Computed values

Task: estimate the r2SCAN result for a Cl_Te center (next to 1 Cd and 3 Hg) in Cd3Hg2SeTe4 (space group No. 160) (1/16 substitution).
Answer: lattice constant a 4.591 Å, lattice constant c 56.17 Å, mean distance from the doped site to its 4 nearest neighbours 2.964 Å and change in volume per atom 0.451 %